DFT results

a Mg4SnSb(101) slab (space group P4/mmm, No. 123) (d_slab = 11.8 Å) was studied in DFT-r2SCAN (remark: doubtful), where its density of electronic states g(E) within roughly 0.2 eV on either side of the Fermi level equals 0.482 states/eV per atom.